First-principles data

At the DFT (PBEsol) level, a neutral vacant zinc site in trigonal calcium silver zinc phosphide Ca3Ag2Zn2P4 (space group P-3m1) (vs. pure elements, 33 atoms/cell) shows a formation energy of 1.35 eV.

At the DFT (PBEsol) level, a neutral Cd-on-Pb antisite (site 3 of 3) in Pb3CdSn2Se6 (space group P1) (24-atom cell, from the pure elements) shows a formation energy of 0.28 eV.

At the PET-OMat-S (machine-learned potential) level, a neutral vacant plutonium site in tetragonal plutonium telluride PuTe2 (space group P4/nmm) (Te-rich environment, 24 atoms per supercell) shows a formation energy of 0.23 eV.

According to DFT (PBEsol), a neutral aluminum-on-titanium antisite defect in cubic intermetallic Ti6Ir7Al16 (space group Fm-3m) (vs. pure elements, 29 atoms/cell) (remark: doubtful: a reported test of magnetic order or of stability may not show what is said of it) has a formation energy of -0.33 eV.

At the AM05 level, a neutral Ru-on-Ir antisite in W3Mo3RuIr (space group R3) (32-atom cell, from the pure elements) (remark: doubtful: it includes the strain energy of another functional's geometry) shows a formation energy of 0.57 eV.

According to BEEF-vdW, a neutral Cu vacancy (site 4 of 4) in SrCu3 (space group C2/m) (36-atom cell, Sr-rich) (remark: doubtful: it includes the strain energy of another functional's geometry) has a formation energy of 0.74 eV.

According to MACE-MPA-0+D3(BJ) (machine-learned potential), a neutral I vacancy in Ca2PbI6 (space group P-31m) (27-atom cell, from the pure elements) has a formation energy of 2.67 eV.

According to PET-MAD-S 1.6 (machine-learned potential), a neutral Ga vacancy (site 2 of 5) in Ga5As2Sb3 (space group Cm) (30-atom cell, from the pure elements) has a formation energy of 2.97 eV.